Q: What does DFT-PBE give for YInN2 (No. 123) (+2% uniaxial strain along [110])?
A: The energy relative to the unstrained cell is 3.347 meV/atom and the uniaxial stress, positive in tension is 3.962 GPa.

Q: What does DFT-PBE give for CoGa3 (No. 136) (-1% uniaxial strain along [001])?
A: The energy relative to the unstrained cell is 0.461 meV/atom and the uniaxial stress, positive in tension is -1.049 GPa.

Task: estimate the revPBE result for tetragonal PbTiO3 (No. 99) (+1.6% uniaxial strain along [001]).
Answer: energy relative to the unstrained cell 0.191 meV/atom and uniaxial stress, positive in tension 0.549 GPa

Task: estimate the PET-OMAD-S (machine-learned potential) result for TaWAs2 (No. 25) (-0.5% uniaxial strain along [001]).
Answer: energy relative to the unstrained cell 0.197 meV/atom and uniaxial stress, positive in tension -0.805 GPa

Task: estimate the DFT-PBEsol result for Na3As-type Na3Sb (+1.2% biaxial strain in the (11-20) plane).
Answer: energy relative to the unstrained cell 0.553 meV/atom and mean in-plane stress, positive in tension 0.527 GPa

Task: estimate the PET-MAD-S 1.6 (machine-learned potential) result for CuGaS2 (P3m1) (-1.5% biaxial strain in the (0001) plane).
Answer: energy relative to the unstrained cell 4.344 meV/atom and mean in-plane stress, positive in tension -2.469 GPa

Q: What does MEAM (force field) give for B2 CoFe (Pm-3m) (+2% biaxial strain in the (001) plane, other dimensions held)?
A: The energy relative to the unstrained cell is 12.37 meV/atom and the mean in-plane stress, positive in tension is 8.080 GPa.

Q: What does DFT-PBEsol give for Sr2HfSnO6 (I4/m) (-3% biaxial strain in the (001) plane)?
A: The energy relative to the unstrained cell is 24.19 meV/atom and the mean in-plane stress, positive in tension is -9.793 GPa.

Q: What does DFT-PBE give for a two-dimensional crystal of MgSnS2 (+4% uniaxial strain along a shortest lattice vector, other dimensions held)?
A: The energy relative to the unstrained cell is 8.902 meV/atom and the uniaxial stress, positive in tension is 2.134 N/m.

Q: What does PET-OMat-S (machine-learned potential) give for Nb3W4Mo (No. 35) (+2% biaxial strain in the (001) plane, other dimensions held)?
A: The energy relative to the unstrained cell is 21.43 meV/atom and the mean in-plane stress, positive in tension is 9.695 GPa.

Task: estimate the PBE+D3 result for tetragonal K2SnBr6 (+2.4% biaxial strain in the (001) plane).
Answer: energy relative to the unstrained cell 1.551 meV/atom and mean in-plane stress, positive in tension 0.292 GPa

Q: What does PET-MAD-S 1.6 (machine-learned potential) give for OII-HfO2 (-2.25% biaxial strain in the (100) plane)?
A: The energy relative to the unstrained cell is 14.72 meV/atom and the mean in-plane stress, positive in tension is -11.32 GPa.

Task: estimate the DFT-PBEsol result for SnWO5 (No. 6) (+1% biaxial strain in the (001) plane).
Answer: energy relative to the unstrained cell 1.952 meV/atom and mean in-plane stress, positive in tension 2.627 GPa

Q: What does PET-MAD-S 1.6 (machine-learned potential) give for TiSiO4 (No. 65) (+1.5% biaxial strain in the (010) plane, other dimensions held)?
A: The energy relative to the unstrained cell is 9.731 meV/atom and the mean in-plane stress, positive in tension is 11.06 GPa.

Task: estimate the MACE-MPA-0 (machine-learned potential) result for CuPt-ordered In0.5Ga0.5P (+1.5% biaxial strain in the (0001) plane).
Answer: energy relative to the unstrained cell 4.412 meV/atom and mean in-plane stress, positive in tension 1.953 GPa

Q: What does DFT-PBE give for Zn2GaAl3O8 (No. 8) (-2% uniaxial strain along [001])?
A: The energy relative to the unstrained cell is 2.145 meV/atom and the uniaxial stress, positive in tension is -3.183 GPa.

Q: What does SevenNet-l3i5+D3(BJ) (machine-learned potential) give for GeSSe (No. 156) (-0.8% biaxial strain in the (0001) plane)?
A: The energy relative to the unstrained cell is 1.164 meV/atom and the mean in-plane stress, positive in tension is -1.169 GPa.

Q: What does DFT-PBEsol give for Sn3SiGe4 (Cm) (+1% biaxial strain in the (001) plane)?
A: The energy relative to the unstrained cell is 1.611 meV/atom and the mean in-plane stress, positive in tension is 0.995 GPa.

Task: estimate the DFT-PBEsol result for shandite Ni3Pb2S2 (-1.5% biaxial strain in the (0001) plane).
Answer: energy relative to the unstrained cell 3.267 meV/atom and mean in-plane stress, positive in tension -1.966 GPa

Q: What does DFT (LDA) give for Ge3Br2I4 (P-3m1) (+1% biaxial strain in the (0001) plane)?
A: The energy relative to the unstrained cell is 0.901 meV/atom and the mean in-plane stress, positive in tension is 0.494 GPa.

Q: What does PBE+D3(BJ) give for Mo2S2SeTe (No. 156) (+3% biaxial strain in the (0001) plane)?
A: The energy relative to the unstrained cell is 23.16 meV/atom and the mean in-plane stress, positive in tension is 6.239 GPa.

Task: estimate the MACE-MPA-0+D3(BJ) (machine-learned potential) result for VAsO5 (P-1) (+1% biaxial strain in the (001) plane).
Answer: energy relative to the unstrained cell 1.104 meV/atom and mean in-plane stress, positive in tension 1.124 GPa

Task: estimate the DFT-PBEsol result for MgSO (No. 160) (-0.8% biaxial strain in the (0001) plane).
Answer: energy relative to the unstrained cell 1.007 meV/atom and mean in-plane stress, positive in tension -1.212 GPa

Task: estimate the WC result for a two-dimensional crystal of PbSnO2 (+2% biaxial strain in its plane).
Answer: energy relative to the unstrained cell 5.065 meV/atom and mean in-plane stress, positive in tension 1.201 N/m

Q: What does PET-OMAD-S (machine-learned potential) give for Cd2SSe (P3m1) (+1.5% uniaxial strain along [0001], other dimensions held)?
A: The energy relative to the unstrained cell is 1.559 meV/atom and the uniaxial stress, positive in tension is 1.264 GPa.

Task: estimate the CHGNet 0.3.0 (machine-learned potential) result for ZnFeNiO4 (No. 74) (+0.5% biaxial strain in the (100) plane).
Answer: energy relative to the unstrained cell 0.241 meV/atom and mean in-plane stress, positive in tension 0.756 GPa

Q: What does SevenNet-0 (machine-learned potential) give for CdSiCS (No. 156) (-1.5% uniaxial strain along [0001], other dimensions held)?
A: The energy relative to the unstrained cell is 3.380 meV/atom and the uniaxial stress, positive in tension is -4.601 GPa.

Task: estimate the PET-MAD-S 1.6+D3(BJ) (machine-learned potential) result for WMoS2Se2 (No. 156) (-0.75% biaxial strain in the (0001) plane).
Answer: energy relative to the unstrained cell 1.763 meV/atom and mean in-plane stress, positive in tension -1.962 GPa

Task: estimate the DFT-PBEsol result for GeSi2O6 (C2) (-2.4% biaxial strain in the (001) plane, other dimensions held).
Answer: energy relative to the unstrained cell 4.929 meV/atom and mean in-plane stress, positive in tension -2.185 GPa

Task: estimate the SevenNet-0+D3(BJ) (machine-learned potential) result for In4TeSeS2 (No. 160) (+2.25% shear strain between [1-100] and [0001]).
Answer: energy relative to the unstrained cell -0.205 meV/atom and shear stress 0.049 GPa

Task: estimate the PBE+D3(BJ) result for ordered SnS1.5Se0.5 (No. 26) (+1.2% uniaxial strain along [010]).
Answer: energy relative to the unstrained cell 1.031 meV/atom and uniaxial stress, positive in tension 1.227 GPa

Task: estimate the MACE-MPA-0 (machine-learned potential) result for hexagonal Mo5Si3 (-1% uniaxial strain along [0001]).
Answer: energy relative to the unstrained cell 1.486 meV/atom and uniaxial stress, positive in tension -3.341 GPa